Calculated properties

| compound | space group | system | functional | remark | highest phonon wavenumber at q = 0 (without LO–TO splitting) [cm-1] | observed |
|---|---|---|---|---|---|---|
| rhombohedral Ir2CuAl4 | R-3m, No. 166 | - | DFT (r2SCAN) | without LO-TO splitting | 366 | - |
| orthorhombic ZnP2 | Pna21, No. 33 | - | PET-OMat-S+D3(BJ) (machine-learned potential) | without LO-TO splitting | 474 | - |
| rhombohedral SrMg2As2O8 | R-3, No. 148 | - | DFT (PBEsol) | without LO-TO splitting | 887 | - |
| Sc4Sb3Se | Pmm2 | - | SevenNet-l3i5 (machine-learned potential) | without LO-TO splitting | 264 | - |
| rhombohedral KTlI2 | R3m, No. 160 | +4.5% uniaxial deformation along [11-20] | DFT (r2SCAN) | without LO-TO splitting | 106 | - |
| GeCu2O4 | Fddd | +2% biaxial strain in the (110) plane, other dimensions held | DFT (PBEsol) | doubtful: it relaxed to a cell whose proportions differ from the given one's by over 8%; without LO-TO splitting | 704 | - |
| cubic PdGe | P213, No. 198 | - | PET-OMAD-S (machine-learned potential) | without LO-TO splitting | 191 | - |
| rhombohedral Se | R-3, No. 148 | under an applied pressure of 4 GPa | HSE06+D3 | without LO-TO splitting | 259 | Se (trigonal, P3121) at ambient pressure: highest zone-centre phonon 237 cm⁻¹ (A1 Raman) |
| tetragonal Cs2CuAuCl6 | I4/mmm, No. 139 | - | MACE-MPA-0 (machine-learned potential) | without LO-TO splitting | 381 | - |
| cubic MgPtRhIn | F-43m, No. 216 | - | DFT (r2SCAN) | without LO-TO splitting | 274 | - |
| cubic Mg3PBr3 | Pm-3m, No. 221 | - | DFT (r2SCAN) | without LO-TO splitting | 250 | - |
| Ga3AlPAs3 | R3m | -1.2% biaxial strain in the (11-20) plane | DFT (r2SCAN) | without LO-TO splitting | 394 | - |